[SCAN] InGa2AlSbAs3 (space group Amm2) (remark: doubtful: it includes the strain energy of another functional's geometry): formation energy referenced to the Amm2 phases of InGa2AlSb4 and InGa2AlAs4 = 40.09 meV atom⁻¹
[r2SCANh] InGa2AlSb2As2 (space group Amm2) (remark: doubtful: it includes the strain energy of another functional's geometry): formation energy referenced to the Amm2 phases of InGa2AlSb4 and InGa2AlAs4 = 36.08 meV atom⁻¹